Computed values

Calculations on Mn3Hf2N5 in R-3m with r2SCAN meta-GGA (remark: the magnetic order is undecided) yield a net magnetic moment μ of 0.0 μB per atom. With r2SCAN meta-GGA, we obtain for LiCu4Mg5(SO4)5F5 in P-1 a calculated electronic band gap of 2.7 eV. With r2SCAN meta-GGA, we obtain for RbAg2Te2 in I4/mmm a ΔH_f of -0.5 eV per atom. Calculations on the (103) surface of OsTa2 in I4/mmm with r2SCAN meta-GGA yield a surface formation energy of 2.6 J/m^2. Calculations on Cu2Mg7Te27Zn19 in Imm2 with r2SCAN meta-GGA yield a shear modulus G of 22 GPa and an elastic modulus (E) of 56 GPa. Calculations on Ge7Hf6Se7 in P4/nmm with r2SCAN+rVV10 yield a shear modulus G of 71 GPa and an elastic modulus (E) of 173 GPa. Calculations on AcBr2F5Pb2 in P4/nmm with r2SCAN+rVV10 yield a D_calc of 8.05 g/cm^3, an E_compound − E_competing phases of 37 meV atom⁻¹ and an atomization energy per atom of 4.69 eV per atom. Calculations on N3ZnZr6 in P21/m with r2SCAN meta-GGA yield a bulk elastic modulus of 149 GPa. With r2SCAN meta-GGA, we obtain for Pd16Si7Y6 in Fm-3m a ΔH_f of -0.9 eV per atom. With r2SCAN meta-GGA, we obtain for the (001) surface of Fe4Ni5 in C2/m (slab: large) a r2SCAN-calculated oxygen adsorption energy ΔE_O of -0.31 eV. With r2SCAN meta-GGA, we obtain for GaAlTeO6 in P42nm a ΔH_f of -2.0 eV per atom. With DFT (PBEsol), we obtain for CsHf6Zr3N12 in P31m a bulk elastic modulus of 83 GPa. In experiments on WO3 (P21/c), the band gap is 2.75 eV (crystalline). Calculations on WO3 in P-421m with HSE06 hybrid DFT yield a calculated electronic band gap of 3.4 eV. Calculations on WMo2C2O2 in R-3m with r2SCAN meta-GGA yield a bulk elastic modulus of 98 GPa. Calculations on B5O12Tm3 in Pmna with r2SCAN meta-GGA yield a bulk elastic modulus of 213 GPa. Calculations on O6RaSr2 in C2/m with r2SCAN meta-GGA yield a D_calc of 6.00 g/cm^3, an E_compound − E_competing phases of 25 meV atom⁻¹ and an atomization energy per atom of 4.48 eV per atom. With r2SCAN meta-GGA, we obtain for the (110) surface of t-triiron boride in I-4 a r2SCAN-calculated oxygen adsorption energy ΔE_O of -0.51 eV. With derived from HSE06, and from the study of doping limits (r2SCAN, against HSE06's band edges), we obtain for AgAl2LiMgO8Zn3 in P1 an energy difference between the n-type and p-type doping limits of 0.30 eV. With DD-r2SCANH, we obtain for Ca3F3N in Pm-3m a calculated electronic band gap of 4.8 eV. Calculations on corundum-type Mg4O9Ta2 with r2SCAN meta-GGA yield a ΔH_f of -3.1 eV per atom. With HSE06 hybrid DFT, we obtain for erbium vanadate in I41/a (remark: 4f levels left out) a calculated smallest direct gap of 4.27 eV and a calculated electronic band gap E_g with SOC included of 4.26 eV. With r2SCAN meta-GGA, we obtain for KTa14Nb8Bi4 in P4/mmm a bulk elastic modulus of 71 GPa. Calculations on In2Ni4O12RhRu in R3 with r2SCAN meta-GGA yield a bulk elastic modulus of 185 GPa. Calculations on BO3Sb in P21/c with r2SCAN meta-GGA yield a D_calc of 3.91 g/cm^3, an E_compound − E_competing phases of 45 meV atom⁻¹ and an atomization energy per atom of 5.40 eV per atom. With r2SCAN meta-GGA, we obtain for L12 LuAl3 in Pm-3m a D_calc of 5.91 g/cm^3, an E_compound − E_competing phases of -42 meV atom⁻¹, an atomization energy per atom of 4.23 eV per atom and a DOS(E_F) of 0.28 per eV per atom. With RPBE, we obtain for the (112) surface of Pt2TiZn in I4/mmm a RPBE molecular adsorption energy of H2 of -0.10 eV. Calculations on Cr3Mg2N5 in Cmc21 with r2SCAN meta-GGA yield a maximum local magnetic moment of 2.07 μB, a spontaneous magnetization of 0.71 T, a magnitude of the spin polarization at the Fermi level of 100 % and an energetic preference for ferromagnetism over the lowest-lying alternative ordering of 52 meV per magnetic atom. With r2SCAN meta-GGA, we obtain for the (001) surface of Pd2RuTi2 in I4/mmm a workfunction of 4.6 eV. With HSE06 hybrid DFT, we obtain for BiO6SrVZn in Pnma a calculated smallest direct gap of 4.39 eV. In the lab, CdCu2S4Si (orthorhombic, Pmn21) shows a density of 4.27 g/cm³ (X-ray density). Calculations on CdCu2S4Si in Pc with r2SCAN meta-GGA yield a D_calc of 4.29 g/cm^3, an E_compound − E_competing phases of 12 meV atom⁻¹ and an atomization energy per atom of 3.80 eV per atom. Calculations on Ni2Sc2SnTe in I-42d with r2SCAN+rVV10 yield a shear modulus G of 71 GPa and an elastic modulus (E) of 175 GPa. With r2SCAN+rVV10, we obtain for the (010) surface of BiHf7Si7BO32 in Pmm2 an electron affinity E_ea calculated with a semilocal XC functional of 7.24 eV and a VBM depth below vacuum (semi-local functional) of 7.95 eV.